- bare RuAl(110), surface Ru atom (bonded to 6 Al and 4 Ru, and to Cl of the adsorbate; level with the adsorbate-free surface's top heavy atom; one of 2 alike) beside reacted SiMe2Cl2 (split into C2H6Si (on Ru) and 2 × Cl (on Al and Ru)), coverage 1.00 per nm²: r2SCAN ΔSCF on r2SCAN+rVV10 geometries (remark: its lab check passed, but had no case like this; other products may be lower) XPS chemical shift of Ru 3d5/2 from the substrate component -0.09 eV, initial-state component of the Ru 3d5/2 binding energy shift with respect to the substrate line 0.01 eV, final-state (screening) contribution to the Ru 3d5/2 binding energy shift from the substrate line -0.10 eV